With ωB97X-D3(BJ), we obtain for gaseous Ru(Me-amd)(CO)2⁺ (singlet, cation of: dicarbonyl(N,N'-dimethylacetamidinato)ruthenium) (remark: a ground state's spin is unsure) a maximum C-Ru-N angle of 165 degrees and a N–Ru–N angle of 65 degrees.